- β-Pt3Nb, -3.6% biaxial strain in the (010) plane: PBEsol+DMFT calculated band gap 0.00 eV
- orthorhombic barium metasilicate: HSE06 hybrid DFT calculated direct band gap 6.424 eV
- NbTi4C3N2 (No. 166): r2SCAN meta-GGA E_form -1.38 eV per atom
- Cr2AsTe6 (No. 162): r2SCAN+rVV10 average DOS within approximately ±0.2 eV of the Fermi level 0.549 states/eV per atom, spin polarization around the Fermi energy -3.25 %, maximum local spin moment 3.046 μB
- Ti2Mn2Ni2GaAl (P-4m2): DFT (PBEsol) (remark: without LO-TO splitting) maximum zone-center phonon frequency (no LO-TO splitting) 370 cm-1
- Tl2Cu2ZrSe4 (C2/m): r2SCAN meta-GGA volume per atom 23.6 Å³/atom
- AgCsBr2 (No. 129): r2SCAN meta-GGA E_form -1.36 eV per atom
- Sn3CdS4 (Pm-3m), -2.4% biaxial strain in the (001) plane, other dimensions held: revTPSS average DOS within approximately ±0.2 eV of the Fermi level 0.150 states/eV per atom
- ZrAgSb (Pnma): r2SCAN meta-GGA (remark: without LO-TO splitting) maximum zone-center phonon frequency (no LO-TO splitting) 190 cm-1
- NiSr2O4 (No. 139), spins ferromagnetic: r2SCAN meta-GGA (remark: doubtful: the run may have ended in a false, metastable or unconverged electronic or spin state) net spin moment 0.00 μB/atom
- Ru7Ir (No. 225), +2.25% shear strain between [110] and [001]: DFT-LDA average DOS within approximately ±0.2 eV of the Fermi level 1.009 states/eV per atom
- AlNiTlF6 (No. 149), +3.6% biaxial strain in the (0001) plane: mTASK maximum local spin moment 1.824 μB